Calculated properties

Within SOGGA11-X, cubic CSe2 (space group Pa-3) (at 2 GPa) (remark: doubtful: it includes the strain energy of another functional's geometry) is found to have a H − H(P42/mnm) of -21.13 meV/atom.